First-principles data

* a-GeTe4: r²SCAN+rVV10 (remark: a learned potential made the glass) density 5.42 g/cm3